Calculated properties

HSE predicts that N substituting for O near the a-Al2O3/a-InGa3Zn2O8 interface (a-Al2O3 side, 1.2 Å from interface 1, local coordination 2 Al + 1 Ga) (remark: one site in one model; not converged with the cell's size; this method missed its lab check) has an effective correlation energy U (charge +1) of 0.51 eV and an effective correlation energy U (charge 0) of 0.04 eV.
r²SCAN gives interstitial Cl near the interface of amorphous Al2O3 on amorphous InGaZnO4 (0.9 Å into the amorphous InGaZnO4 from interface 1, bonded to 1 Ga + 1 Zn at charge +1, bonded to 1 Ga + 1 Zn at charge -1) (remark: one site in one model; includes a wider rearrangement of the stack; involves a charge at which the stack's own anions bond to each other; the defect moves or rebonds away from this site; not converged with the cell's size; the same calculation in HSE06 missed its lab check) an effective correlation energy U (charge 0) of -0.74 eV.
HISS predicts that interstitial H near the Ge(111)/GeO2 interface (within amorphous GeO2, 2.2 Å off interface 1, attached to 1 O in charge state q = +1, to 1 O in charge state q = -1) (remark: one site in one model; includes a wider rearrangement of the stack; the H stays a proton, with its electrons on the stack's own atoms; the same calculation in HSE06 missed its lab check) has an effective correlation energy U (charge 0) of -0.22 eV.
HSE gives oxygen at an interstitial site near the junction of monoclinic-phase HfO2(001) and amorphous SiO2 (within amorphous SiO2, 0.1 Å off interface 2, attached to 2 Si in charge state q = 0, to 2 Si in charge state q = -2) (remark: one site in one model; includes a wider rearrangement of the stack; the defect moves or rebonds away from this site; its depth differs with its charge; this method missed its lab check) an effective correlation energy U (charge -1) of -2.04 eV.
HISS gives V_Ga near the interface of pseudomorphic Al0.5Ga0.5N on GaN(0001) (d = 4.2 Å from interface 2 into GaN, (000-1) N-face of GaN abutting Al0.5Ga0.5N, NN: 4 N) (remark: one site in one model; the defect moves or rebonds away from this site; a broken-symmetry spin state; the same calculation in HSE06 missed its lab check) an effective correlation energy U (charge +2) of -1.10 eV and an effective correlation energy U (charge +1) of 0.94 eV.
r²SCAN gives interstitial O near the Si(001)/HfSiO4 interface (0.8 Å into the Si from interface 2, the lower (001) face of Si against HfSiO4, bonded to 2 Si at charge 0, bonded to 1 Hf + 1 Si at charge -2) (remark: one site in one model; includes a wider rearrangement of the stack; the defect moves or rebonds away from this site; its depth differs with its charge; the same calculation in HSE06 missed its lab check) an effective correlation energy U (charge -1) of -2.30 eV.
HISS gives a near-interface titanium interstitial in SiO2/Si(001) model 2 (1.0 Å into the Si from interface 1, bonded to 3 O + 1 Si at charge +2, bonded to 3 O + 1 Si at charge -1) (remark: one site in one model) an effective correlation energy U (charge 0) of -0.97 eV.
TASK gives a C vacancy near the interface of SiO2 on the polar faces of 4H-SiC (model 3) (5.8 Å into 4H-SiC from interface 2 (C face, (000-1), 4H-SiC/SiO2), site bonded to 4 Si) (remark: one site in one model; the same calculation in HSE06 missed its lab check) an effective correlation energy U (charge +1) of 0.10 eV, an effective correlation energy U (charge 0) of 1.21 eV and an effective correlation energy U (charge -1) of -0.29 eV.
HSE gives a Si vacancy near the interface of Si2N2O on Si(001) (5.2 Å into the Si from interface 1, at a site bonded to 4 Si) (remark: one site in one model; a nearby site is lower; a lower state of another sort isn't counted; this method missed its lab check) an effective correlation energy U (charge +1) of -0.07 eV, an effective correlation energy U (charge 0) of 1.20 eV and an effective correlation energy U (charge -1) of 0.17 eV.
HISS gives N on O's site near the interface of SiO2 on Si3N4 (1.4 Å into the amorphous SiO2 from interface 2, at a site bonded to 2 Si) (remark: one site in one model; the same calculation in HSE06 missed its lab check) an effective correlation energy U (charge 0) of 1.27 eV.
TASK predicts that V_Ga near the interface of SiO2 on polar GaN surfaces (interface 1: Ga-polar GaN(0001) against SiO2, site 5.9 Å into GaN with 4 N neighbours) (remark: one site in one model; the defect moves or rebonds away from this site; not converged with the cell's size; an unsure charge correction; a broken-symmetry spin state; the same calculation in HSE06 missed its lab check) has an effective correlation energy U (charge +2) of -1.01 eV.
HISS gives Si occupying one C site near the interface between (0001)-oriented 4H-SiC and its Al2O3 overlayer (C-face 4H-SiC (000-1) with Al2O3, interface 2, site 0.5 Å inside the 4H-SiC bonded to 1 O atoms and 3 Si atoms) (remark: one site in one model; not converged with the cell's size; the same calculation in HSE06 missed its lab check) an effective correlation energy U (charge +1) of 0.34 eV.
HSE gives interstitial O in amorphous In-Ga-Zn oxide (In:Ga:Zn = 3:1:1) (at a site where it rests at charge 0 as a peroxide ion, with O bonded to Zn at 1.99 Å, In at 2.18 Å, and O bonded to In at 2.15 Å, In at 2.24 Å, In at 2.64 Å) (remark: a learned potential made the glass; not checked against measurements, and a related check on crystals missed; a single hole may be bound too weakly; one site in one model; includes a lasting rearrangement of the glass) an effective correlation energy U of -1.08 eV.
HSE predicts that V_As near the HfO2/GaAs(001) interface (Ga-terminated GaAs) (4.7 Å deep in GaAs, measured from interface 1 (upper cation-terminated (001) face of GaAs against HfO2), 4 Ga neighbours) (remark: one site in one model; not converged with the cell's size; this method missed its lab check) has an effective correlation energy U (charge 0) of -0.02 eV.
TASK predicts that an O vacancy near the interface of amorphous HfO2 on monolayer MoS2 (4-coordinated site (all Hf) in amorphous HfO2, 3.0 Å away from interface 2) (remark: one site in one model; a nearby site is lower; a lower state of another sort isn't counted; a lower structure may be missing; the same calculation in HSE06 missed its lab check) has an effective correlation energy U (charge +1) of 0.08 eV.
TASK gives a Si vacancy near the interface of Si4O5N2 on Si(001) (7.7 Å into the Si from interface 1, at a site bonded to 4 Si) (remark: one site in one model; a nearby site is lower; a lower state of another sort isn't counted; a broken-symmetry spin state; the same calculation in HSE06 missed its lab check) an effective correlation energy U (charge +1) of 0.28 eV and an effective correlation energy U (charge 0) of 0.70 eV.
r²SCAN predicts that the Ga_Si defect near the interface of SiO2 with the polar faces of Al0.25Ga0.75N (amorphous SiO2 on Al0.25Ga0.75N(000-1) (N face), interface no. 2, 1.2 Å from the interface into the SiO2, nearest neighbours 1 N + 3 O) (remark: one site in one model; includes a wider rearrangement of the stack; involves a charge at which the stack's own anions bond to each other; the same calculation in HSE06 missed its lab check) has an effective correlation energy U (charge 0) of -1.18 eV.
HISS gives an Al vacancy near the pseudomorphic Al0.25Ga0.75N/GaN(0001) interface (1.6 Å into Al0.25Ga0.75N from interface 1, Ga-face (0001) GaN against Al0.25Ga0.75N, site bonded to 4 N) (remark: one site in one model; the defect moves or rebonds away from this site; a broken-symmetry spin state; the same calculation in HSE06 missed its lab check) an effective correlation energy U (charge +2) of -1.24 eV and an effective correlation energy U (charge +1) of 1.11 eV.
r²SCAN gives interstitial O near the interface of amorphous HfO2 on amorphous In2O3 (2.4 Å into the amorphous HfO2 from interface 1, bonded to 1 Hf + 2 O at charge +2, bonded to 2 Hf + 2 In at charge -2) (remark: one site in one model; the defect moves or rebonds away from this site; the same calculation in HSE06 missed its lab check) an effective correlation energy U (charge 0) of 0.83 eV and an effective correlation energy U (charge -1) of -0.58 eV.
TASK predicts that missing O atom near the interface of a HfO2 film on GaN(0001) (amorphous HfO2 on GaN(0001) (Ga face), interface no. 1, 0.8 Å from the interface into the HfO2, nearest neighbours 1 Ga + 2 Hf) (remark: one site in one model; includes a wider rearrangement of the stack; not converged with the cell's size; a lower structure may be missing; the same calculation in HSE06 missed its lab check) has an effective correlation energy U (charge +1) of 0.06 eV.
HISS predicts that interstitial H near the interface of SiO2 on relaxed Si0.25Ge0.75(001) (1.2 Å into the amorphous SiO2 from interface 2, bonded to 1 Ge at charge +1, bonded to 1 Si at charge -1) (remark: one site in one model; its rebonding leaves an atom further out short of a bond; its depth differs with its charge; the same calculation in HSE06 missed its lab check) has an effective correlation energy U (charge 0) of -0.08 eV.
HSE gives interstitial-type H defect near the boundary of non-crystalline La2O3 on non-crystalline SiO2 (d = 1.6 Å from interface 2 into a-La2O3, first shell: 1 La / 1 O (charge +1), 3 La (charge -1)) (remark: one site in one model; the H stays a proton, with its electrons on the stack's own atoms; this method missed its lab check) an effective correlation energy U (charge 0) of -1.91 eV.
r²SCAN gives missing O atom near the interface of a HfO2 film on Ge(001) (0.4 Å into the amorphous HfO2 from interface 1, the upper (001) face of Ge against HfO2, at a site bonded to 2 Ge + 1 Hf) (remark: one site in one model; includes a wider rearrangement of the stack; the carrier is trapped on other atoms nearby; the same calculation in HSE06 missed its lab check) an effective correlation energy U (charge 0) of 1.01 eV.
HISS gives Zn interstitial near the interface of noncrystalline SiO2 on noncrystalline InGaZnO4 (model 2) (within amorphous SiO2, 0.7 Å off interface 1, attached to 4 O in charge state q = +2, to 4 O in charge state q = 0) (remark: one site in one model; includes a wider rearrangement of the stack; not converged with the cell's size; the same calculation in HSE06 missed its lab check) an effective correlation energy U (charge +1) of -0.94 eV.
TASK predicts that interstitial-type O defect near the boundary of non-crystalline Al2O3 on non-crystalline In3GaZn2O8 (depth 6.2 Å in a-In3GaZn2O8 from interface 2, q = +2: 1 In and 2 O neighbours, q = -2: 2 In and 1 Zn neighbours) (remark: one site in one model; the defect moves or rebonds away from this site; not converged with the cell's size; its depth differs with its charge; the same calculation in HSE06 missed its lab check) has an effective correlation energy U (charge -1) of -0.21 eV.
HISS gives an As vacancy near the interface of Al2O3 on As-terminated In0.5Ga0.5As(001) (6.8 Å into the In0.5Ga0.5As from interface 1, the upper As-terminated (001) face of In0.5Ga0.5As against Al2O3, at a site bonded to 2 Ga + 2 In) (remark: one site in one model; includes a wider rearrangement of the stack; the same calculation in HSE06 missed its lab check) an effective correlation energy U (charge -1) of 0.37 eV.
HISS gives a W vacancy near the interface of amorphous Al2O3 on monolayer WSe2 (3.2 Å into monolayer WSe2 from interface 2, site bonded to 6 Se) (remark: one site in one model; the carrier is trapped on other atoms nearby; the same calculation in HSE06 missed its lab check) an effective correlation energy U (charge 0) of 0.57 eV and an effective correlation energy U (charge -1) of 0.52 eV.
TASK predicts that an O vacancy near the interface of orthorhombic HfO2(100) on amorphous Al2O3 (3-coordinated site (all Al) in amorphous Al2O3, 1.9 Å away from interface 2) (remark: one site in one model; not converged with the cell's size; a lower structure may be missing; the same calculation in HSE06 missed its lab check) has an effective correlation energy U (charge +1) of -1.11 eV.
HSE gives a substitutional nitrogen impurity (N_O) in an amorphous oxide of In and Zn in the atomic ratio 1:2 (O site, defect-free cell: d(O–Zn) = 2.00, 2.09 Å, d(O–In) = 2.08, 2.09 Å) (remark: a learned potential made the glass; not checked against measurements, and a related check on crystals missed; a single hole may be bound too weakly; one site in one model; may include the glass's own relaxation; includes a lasting rearrangement of the glass; a lower form of another sort isn't counted) an effective correlation energy U of -0.94 eV.
HSE gives missing Al atom near the interface of an Al2O3 film on Al0.25Ga0.75N(0001) (interface 1: Ga-polar Al0.25Ga0.75N(0001) against Al2O3, site 3.4 Å into Al0.25Ga0.75N with 4 N neighbours) (remark: one site in one model; the defect moves or rebonds away from this site; a broken-symmetry spin state; this method missed its lab check) an effective correlation energy U (charge +2) of -0.16 eV and an effective correlation energy U (charge +1) of 0.11 eV.
r²SCAN predicts that interstitial O near the interface of amorphous HfO2 on amorphous InGaZnO4 (4.5 Å into the amorphous InGaZnO4 from interface 2, bonded to 2 O at charge +2, bonded to 1 In + 2 Zn at charge -2) (remark: one site in one model; not converged with the cell's size; its depth differs with its charge; the same calculation in HSE06 missed its lab check) has an effective correlation energy U (charge 0) of 0.27 eV.
HISS gives an N vacancy near the interface of Al2SiO5 on GaN(0001) (1.5 Å into the GaN from interface 1, the Ga face, (0001), of GaN against Al2SiO5, at a site bonded to 4 Ga) (remark: one site in one model; a charge may be bound only by the small cell; the same calculation in HSE06 missed its lab check) an effective correlation energy U (charge -1) of 1.79 eV and an effective correlation energy U (charge -2) of -0.23 eV.